- Y11PdW12O48 (Pm): r²SCAN+U cell volume per atom 13.0 Å^3/atom
- BaTb2O4 (barium terbium oxide) (C2/m): r2SCAN meta-GGA shear modulus 57 GPa, modulus of elasticity 147 GPa
- V2CdC (vanadium cadmium carbide) (P-3m1): r2SCAN meta-GGA magnetic moment per atom 0.00 Bohr magnetons per atom
- Co2GaGe2 (cobalt gallium germanide) (P-3m1), slab: large: r2SCAN meta-GGA (remark: +2.25 eV on another face) r²SCAN adsorption energy difference ΔE_C − ΔE_CH3 2.73 eV
- Zn2SiO4 (R-3): HSE06 hybrid DFT calculated direct band gap 4.78 eV, density 4.22 g/cm³, energy relative to competing phases -42 meV/atom [observed: band gap = 5.4 eV (willemite), density = 4 g/cm³ (willemite)]
- Cu16CdGa6ZrB8S32 (I-4): r²SCANh calculated energy gap 1.61 eV
- BaSrPdTiO6(110) surface (F-43m): r²SCAN+rVV10 ionization potential 6.08 eV
- intermetallic TiV4RuAg2 (P4/nmm): DFT (PBEsol) density 8.25 g/cm³, energy relative to competing phases 51 meV/atom, Fermi-level density of states 0.91 per eV per atom
- BaSr3Bi2O (I4mm): r²SCAN+rVV10 shear modulus 25 GPa, modulus of elasticity 63 GPa
- AuIn15Mo8O48 (gold indium molybdenum oxide) (Cm): r²SCANh formation energy per atom -1.80 eV atom⁻¹
- Ag2IF (Cmce): DD-RSH-CAM with spin-orbit coupling calculated minimum direct energy gap less the fundamental gap with the dielectric-dependent range-separated hybrid DD-RSH-CAM 0.47 eV
- Mn2As2O7 (C2/c): r2SCAN meta-GGA shear modulus 41 GPa, modulus of elasticity 111 GPa